DFT results

When cubic Sc₆Ca₄O₁₃ (I-43m, no. 217) is calculated with TM, the average electron effective mass is 0.56 m_0. When orthorhombic ordered Cd₀.₂₅Zn₀.₇₅O (Pmm2, no. 25) is calculated with PBEsol, the minimum optical phonon frequency ω_min at the Γ point (imaginary modes negative) is 64.91 cm-1, the isotropic average of the lattice thermal conductivity tensor at 300 K is 14.75 W/m-K and the average κ_L at 300 K (isotopically pure) is 15.63 W/m-K.